Calculations on Zn(C2H5)* → Zn* + C2H5* on Ru(0001) with non-spin-polarized r2SCAN+rVV10//rev-vdW-DF2 (remark: the same calculation in rev-vdW-DF2 missed its lab check; these minima needn't be the lowest) yield a forward barrier from the local minimum just before the transition state of 0.257 eV and a reverse barrier from the local minimum just after the transition state of 0.502 eV.

Calculations on the reaction CCHCO* → CHC* + CO* on Mo(110) with non-spin-polarized r2SCAN+rVV10//rev-vdW-DF2 (remark: the same calculation in rev-vdW-DF2 missed its lab check; these minima needn't be the lowest) yield a forward barrier from the local minimum just before the transition state of 0.746 eV and a reverse barrier from the local minimum just after the transition state of 1.050 eV.